SiO2(101) (α-cristobalite, 4.9 single silanols/nm²), band of the Si-O stretch of OH bonded to Si (mixed with the bend of OH bonded to Si; motion of the slab's own bonds; 5 modes per cell) at the reacting site after the step Hf-O-H* + AlMe3 → Hf-O-AlMe2* + CH4 (earlier: HfCl4 binds at O-H and loses Cl as HCl, then H2O replaces the grafted group's Cl with OH, releasing HCl (three times)), 1.6 nm² supercell by rev-vdW-DF2 (remark: not checked against measurements; the product may have lower forms) => infrared intensity per cell for polarization perpendicular to the surface 170 km/mol
otherwise H-covered Si(110), band of the Ge-C stretch of CH3 bonded to Ge (one mode per cell) at the reacting site before the step CH3* + H* → CH4(g) (at two bonded surface atoms (Ge-CH3 and Ge-H)), 1.3 nm² cell by rev-vdW-DF2 (remark: not checked against measurements) => infrared intensity per cell for polarization perpendicular to the surface 2.0 km/mol